FeRu (P4/mmm), (110) surface, 9.1 Å film
functional: LDA
remark: doubtful: it includes the strain energy of another functional's geometry
γ_surf: 3.63 J/m2